Ba4Hf2S12TiZr (I4mm) / vdW-DF-cx (remark: doubtful: it includes the strain energy of another functional's geometry) / formation energy referenced to the P4mm phases of Ba2HfTiS6 and Ba2HfZrS6 4.090 meV atom⁻¹